Calculations on a sheet of PbGeI4 [C2/m] (3 layers) with r2SCAN+rVV10 yield an electron affinity (EA) of 3.81 eV.